HfO$_{2}$ in the antipolar orthorhombic Pbca structure with a non-compensated O vacancy content of 1.56% (per O site), clamped to the polar phase's (111) plane at 0% biaxial strain, in its own lowest orientation, Hf32O63 cell
functional: r²SCAN+rVV10
remark: not checked against measurements
shortest edge of the pseudocubic cell: 5.000 Å
middle edge of the pseudocubic cell: 5.038 Å
longest edge of the pseudocubic cell: 5.223 Å

Mo-site-doped 2H-MoSe$_{2}$ (P63/mmc) with an atomic ratio V/(Mo + V) of 3.12% (5.0×10²⁰ cm⁻³), bulk layered crystal, periodic array of neutral dopants, at the undoped r2SCAN+rVV10 lattice, no spin-orbit coupling
functional: LAK on r²SCAN+rVV10 geometries
remark: the same calculation in HSE06 missed its lab check
optical effective mass along c (undoped host with as many holes in rigid bands): 1.34 m_e
optical effective mass perpendicular to c (undoped host with as many holes in rigid bands): 0.872 m_e